DFT results

ZnCoBa<sub>2</sub>N in P4/mmm, point defect Ir<sub>Co</sub>, substitution level 1/6 by DFT-LDA => density of states N(E) averaged over approximately E<sub>F</sub> ± 0.4 eV 0.634 states/eV per atom
In<sub>3</sub>Pd<sub>2</sub> in P-3m1, point defect Tl<sub>In</sub> (11-fold site), substitution level 1/27 by r2SCAN+SOC => density of states N(E) averaged over approximately E<sub>F</sub> ± 0.4 eV 0.258 states/eV per atom
Ti6CuZn in P4/mmm, neutral Ti-on-Cu antisite, 32-atom cell by DFT-LDA => density of states N(E) averaged over approximately E<sub>F</sub> ± 0.4 eV 1.352 states/eV per atom
Al<sub>4</sub>Ni<sub>2</sub>Co in R-3m, point defect Cu<sub>Ni</sub>, substitution level 1/8 by HSEsol => density of states N(E) averaged over approximately E<sub>F</sub> ± 0.4 eV 0.194 states/eV per atom